Simulation summary

compound, theory, remark, adatom migration barrier for hopping in the most favourable direction [eV]
single copper adatom on copper (111) with zinc on a quarter of the top-layer lattice sites, RPBE, not checked against measurements; the added element's arrangement is assumed, 0.185
single Co adatom on one layer of pseudomorphic Ir on Ru(0001), RPBE, not checked against measurements; the added element's arrangement is assumed, 0.225